Computed values

We ran AM05 on a (010)-oriented film of Y₂Ni₂Sn (approximately 11 Å thick, with Pd on the outermost Ni sites) and found that its WF is 3.47 eV.